First-principles data

According to r2SCAN, Si: the Si(001) surface with 3 Si added, structure 8a8bb6 has an energy from the start of 0.20 eV.
According to PBEsol, GaN: the GaN(10−10) surface with 1 O and 3 H added, structure 155bc4 has an energy from the start of 0.06 eV.